Computed values

## an adlayer of CN on Mo/Si-terminated tetragonal MoSi2(110), 1.25 nm² cell
RPBE//rev-vdW-DF2 results
remark: not checked against measurements; the surface itself rearranges
ΔEf per adsorbate at θ = 11.2 nm⁻² (ref. CH4(g), NH3(g), H2(g)): 3.64 eV
ΔEf per adsorbate at θ = 12.0 nm⁻² (ref. CH4(g), NH3(g), H2(g)): 3.77 eV
ΔEf per adsorbate at θ = 12.8 nm⁻² (ref. CH4(g), NH3(g), H2(g)): 3.88 eV